Calculated properties

K3Mn4F12 (space group P4/mmm); r²SCAN+U; calculated bandgap energy: 0.00 eV